Simulation summary

Y₂OS₂ in Cmc2₁, No. 36; rVV10 (remark: without LO-TO splitting); highest Γ-point phonon frequency 433 1/cm